Computed values

According to GGA-PBEsol, Mg2In2S5 (P-3m1) (carriers: holes, per-atom: 0.05) has a superconducting temperature with 0.05 holes per atom of 0.7 K, a superconducting temperature by anisotropic theory with 0.05 holes per atom of 0.8 K, an electron-phonon coupling λ with 0.05 holes per atom of 0.45 and a logarithmic mean energy of the phonons that couple with 0.05 holes per atom of 10.6 meV.